At the r²SCAN+rVV10 level, the reaction CH3* + H* → CH4(g) (recombinative desorption) at two bonded surface atoms (In-CH3 and P-H) on otherwise clean InP(111)A-2×2 (periodic surface cell, 1.80 nm²) (remark: not checked against measurements) shows a reaction energy (to the separated products) of -0.29 eV, a reaction energy (to the adsorbed products, before desorption) of -0.44 eV and a desorption energy of the gaseous product of 0.15 eV.
According to rev-vdW-DF2, the surface reaction SiI$_{2}$CH$_{3}$_ads → SiICH$_{3}$_ads + I_ads on C54-type TiSi$_{2}$(131) terminated by both Si and Ti atoms (axis convention a < b < c) (remark: not checked against measurements) has a reaction energy (each species adsorbed separately) of -0.23 eV.
According to optB88-vdW//rev-vdW-DF2, the reaction Ir(C2H4)2(Cp)* → Ir(cyclo[CCHCHCHCH])(C2H4)2* + H* on Ir(100) (remark: this method puts whole depositions too far uphill; an adsorbate's ring lies on the surface, and has nearly left its metal) has a reaction energy (each species adsorbed separately) of -3.32 eV.
According to r²SCAN+rVV10, the reaction O-H* + O-SiCl3* → (O)2SiCl2* + HCl (later ligand exchange; following O-H* + SiCl4 → O-SiCl3* + HCl; the grafted Si is bonded to two O and one OH of the surface) on hydroxylated monoclinic HfO2(001), with 7.6 bridging OH per nm² (1.06 nm² cell) (remark: not checked against measurements) has a reaction energy (to the separated products) of 0.38 eV, a reaction energy (to the adsorbed products, before desorption) of -0.18 eV and a desorption energy of the gaseous product of 0.57 eV.
At the HSE06-D3(BJ)//r²SCAN+rVV10 level, the ligand transfer O* + Hhfac → O-H* + hfac*, which hands hfac to a top Ga atom (originally bonded to 3 O) on adsorbate-free β-Ga$_{2}$O$_{3}$(010) (1.37 nm^2 surface supercell) (remark: not checked against measurements; the surface is metastable, as it has a lower form) shows a reaction energy (from the separated reactants to the product, in the surface's lowest form found) of -3.41 eV.
At the optB88-vdW//rev-vdW-DF2 level, the cyclo[C(CH$_{3}$)CHCCHCH]* → cyclo[C(CH$_{2}$)CHCCHCH]* + H* step on D0₂₃-ZrAl$_{3}$(110) (Al termination) (remark: not checked against measurements) shows a reaction energy (each species adsorbed separately) of 0.30 eV.
At the rev-vdW-DF2 level, the elementary step CH$_{3}$OH* → CH$_{2}$OH* + H* on CH$_{2}$CHCH$_{2}$-covered Ru(0001) with 2.9 preadsorbed CH$_{2}$CHCH$_{2}$ per nm² (cell cross-section 1.02 nm^2) (remark: not checked against measurements) shows a reaction energy (each species adsorbed separately) of -0.27 eV.
At the r²SCAN+rVV10//rev-vdW-DF2 level, the reaction HCl* + O* → OH* + Cl* on Al/Cu-terminated θ-CuAl2(101) (remark: not checked against measurements) shows a reaction energy (each species adsorbed separately) of -1.12 eV.
At the rev-vdW-DF2 level, the surface step Si$_{3}$H$_{8}$(ads) → SiH$_{3}$SiH$_{2}$(ads) + SiH$_{3}$(ads) on Ni/Si-terminated NiSi(111) with a preadsorbed Cp coverage of 1.9 nm⁻² (cell cross-section 1.54 nm^2) (remark: not checked against measurements) shows a reaction energy (each species adsorbed separately) of -1.52 eV.
At the rev-vdW-DF2 level, the surface reaction CoCl$_{2}$(ads) + SiCl$_{3}$(ads) → CoCl(ads) + SiCl$_{4}$(ads) on Co/Si-terminated CoSi$_{2}$(110) (remark: this method puts whole depositions too far uphill) shows a reaction energy (each species adsorbed separately) of 0.13 eV.
At the optB88-vdW//rev-vdW-DF2 level, the reaction Ru(Me-amd)2(CO)* → Ru(Me-amd)2* + CO* on Al/Ru-terminated RuAl(110) (Me-amd: N,N'-dimethylacetamidinate) (remark: this method puts whole depositions too far uphill) shows a reaction energy (each species adsorbed separately) of -0.73 eV.
At the rev-vdW-DF2 level, the reaction HfH(cyclo[CCHCHCHCH])(Cp)* → HfH(cyclo[CCHCHCHCH])* + (Cp)* on Hf/N-terminated HfN(100) (remark: this method puts whole depositions too far uphill) shows a reaction energy (each species adsorbed separately) of 0.57 eV.
At the RPBE//r²SCAN+rVV10 level, the etch step (*Ge)2GeH2 + H(g) → (*Ge)GeH3 + *Ge• (H• breaking the Ge-Ge back bond; once the site has reacted with 1 H2) on Ge(100)-(2×1), with one H on each dimer atom (1.28 nm² cell) (remark: not checked against measurements) shows a reaction energy (from the separated reactants to the product) of -1.05 eV.
According to rev-vdW-DF2//r²SCAN+rVV10, the reaction ZnEt* → Zn* + Et* (further dissociation; following ZnEt2 → ZnEt* + Et*; the grafted Zn is bonded to one O of the surface) on bare monoclinic ZrO$_{2}$($\bar{1}$11) (periodic surface cell, 1.33 nm²) (remark: not checked against measurements) has a reaction energy of 2.24 eV.
At the optB88-vdW//rev-vdW-DF2 level, the SiHCl$_{2}$–H bond-breaking step SiH$_{2}$Cl$_{2}$* → SiHCl$_{2}$* + H* on Si-terminated NiSi$_{2}$(111) with 5.2 CH$_{2}$CHCH$_{2}$ nm⁻² preadsorbed (cell cross-section 1.15 nm^2) (remark: not checked against measurements; the surface itself rearranges; the layer has a lower arrangement that the search missed; the search may have missed a lower arrangement of the layer) shows a reaction energy (each species adsorbed separately) of 0.01 eV.
At the RPBE//rev-vdW-DF2 level, the reaction dmap* + HI* → Hdmap* + I* on Cu(111) (Hdmap: 1-dimethylamino-2-propanol, dmap: 1-dimethylamino-2-propoxide) (remark: not checked against measurements) shows a reaction energy (each species adsorbed separately) of -1.55 eV.
According to optB88-vdW//rev-vdW-DF2, Al(CH$_{3}$)$_{2}$ClI(ads) → Al(CH$_{3}$)$_{2}$I(ads) + Cl(ads) on Al/Cu-terminated η2-CuAl(001) in the b < c < a axis setting (remark: this method puts whole depositions too far uphill) has a reaction energy (each species adsorbed separately) of -0.19 eV.
According to RPBE//r²SCAN+rVV10, the reaction N-Zr(NEtMe)3* + NH3 + NH3 → N-Zr(NH2)(NEtMe)2* + HNEtMe + NH3 (co-reactant's ligand exchange; following N-H* + Zr(NEtMe)4 → N-Zr(NEtMe)3* + HNEtMe; the grafted Zr is bonded to one NH and one NH2 of the surface) on β-phase Si$_{3}$N$_{4}$(0001) at coverages of 6.0 NH$_{2}$ nm⁻² and 6.0 NH nm⁻² (slab area 1.50 nm² per cell) (remark: not checked against measurements) has a reaction energy (from the separated reactants to the separated products) of -0.75 eV, a reaction energy (from the separated reactants to the separated products, at the best site found) of -0.60 eV, a reaction energy (from the separated reactants to the adsorbed products, before desorption) of 0.52 eV and a desorption energy of both gaseous products of -1.27 eV.
At the optB88-vdW//rev-vdW-DF2 level, the elementary step CH$_{2}$CHC* + * → CHCHC* + H* on Ni$_{2}$Al$_{3}$(10$\bar{1}$1) with Al termination (remark: not checked against measurements) shows a reaction energy (each species adsorbed separately) of -0.06 eV.
At the RPBE//rev-vdW-DF2 level, the elementary step MoOBr$_{3}$* + * → MoBr$_{3}$* + O* on Mo$_{5}$Si$_{3}$(110) with Si termination (remark: this method puts whole depositions too far uphill) shows a reaction energy (each species adsorbed separately) of -1.19 eV.
According to HSE06-D3(BJ)//r²SCAN+rVV10, the ligand transfer F* + Al(CH3)2(OCH3) → OCH3* + AlF(CH3)2, which hands OCH3 to a top Zn atom (originally bonded to 4 F and 1 O) on surface-fluorinated wurtzite ZnO(10$\bar{1}$0), θ(F) = 11.9 nm⁻² (1.34 nm^2 surface supercell) (remark: not checked against measurements; other bonds change too; the surface is metastable, as it has a lower form) has a reaction energy (from the separated reactants to the separated products) of -0.63 eV, a reaction energy (from the separated reactants to the adsorbed products, before desorption) of -2.24 eV and a desorption energy of the gaseous product of 1.61 eV.
At the r²SCAN+rVV10 level, the reaction Si-O + HBr → Si-Br + H-O of one molecule with one Si-O bond in normal-density amorphous SiO$_{2}$ generated by bond switching (a single typical 1.6 Å bond between the attacked Si (bound to 4 O) and the leaving O (bound to 2 Si, bond angle 155°)) (remark: this method missed its lab check on reaction energies; the glass is a bond-switching model; the attacked bond doesn't fully break) shows a reaction energy (from the free gas and the empty glass, negative if favourable) of 1.40 eV.
At the HSE06-D3(BJ)//r²SCAN+rVV10 level, the reaction C2H5* + H* → C2H6(g) (recombinative desorption) at an adatom and the nearest rest atom (N-C2H5 and Al-H) on otherwise H-covered AlN(0001)-(2×2) N-adatom surface (periodic surface cell, 1.00 nm²) (remark: not checked against measurements) shows a reaction energy (to the separated products) of 2.01 eV, a reaction energy (to the adsorbed products, before desorption) of 1.51 eV and a desorption energy of the gaseous product of 0.50 eV.
According to RPBE//rev-vdW-DF2, cyclo[CCHCHCHCHCH]_ads → cyclo[CCCHCHCHCH]_ads + H_ads at the platinum (111) surface (remark: not checked against measurements) has a reaction energy (each species adsorbed separately) of -0.48 eV.